## Sr2P(0 0 1) surface (Fd-3m), 12.5-Å-thick slab
r²SCAN+D3(BJ) results
surface energy: 0.51 J/m²

## Sr2NiGe2 (C2/m), (010) surface, 6.4 Å film
PET-OMAD-S (machine-learned potential) results
surface energy: 0.86 J/m²

## Sc2SeS(11-20) surface (P63/mmc), 5.5-Å-thick slab
LDA results
work function: 3.34 eV

## hafnium monosulfide (HfS) (I41md), (1 0 0) facet, 11.8-Å-thick slab
BEEF-vdW results
remark: doubtful: the gap is so narrow that the bands may be crossed or inverted
theoretical smallest direct gap: 0.153 eV

## half-Heusler ZrRhSb
r2SCAN results
bulk modulus: 149 GPa

## Si3GeSn2 (P3m1), P_Sn (site 1 of 4), 1 of 12 replaced
PBEsol results
density of states within about 0.4 eV of the Fermi level: 0.195 states/eV per atom

## Sc8As3PTe3 (R-3m), neutral Sc vacancy (5-fold site), 30-atom cell, from the pure elements
PBEsol results
defect formation energy: 2.45 eV

## Sc3InAl3N7 (Cm), V_N^{0} (site 1 of 7), 42-atom supercell
r2SCAN results
mean outward shift of the defect site's first shell of neighbours: 0.053 Å
largest shift of a host atom: 0.286 Å

## MgGaAlO4 (Cm), Pb_Al (6-fold site), 1 of 8 replaced
WC results
net spin moment of the cell: 0.926 μB
largest spin moment on one atom: 0.226 μB

## HfZn3Al3 (R-3m)
PBEsol results
density of states within about 0.4 eV of the Fermi level: 0.346 states/eV per atom
shear modulus (Hill average): 54.34 GPa
Young's modulus (Hill average): 135.4 GPa
elastic constant C11: 194.3 GPa
elastic constant C12: 48.01 GPa
elastic constant C13: 41.12 GPa

## La2PtCuGe4(0 1 0) surface (Amm2), 8.7-Å-thick slab
r2SCAN results
surface energy: 1.18 J/m²

## TaTi2Si3 (P2/m)
PET-OMAD-S (machine-learned potential) results
shear modulus (Hill average): 54.71 GPa
Young's modulus (Hill average): 145.9 GPa
Poisson's ratio (Hill average): 0.334
longitudinal speed of sound in a polycrystal: 5.677 km/s
transverse speed of sound in a polycrystal: 2.836 km/s
elastic Debye temperature: 386.8 K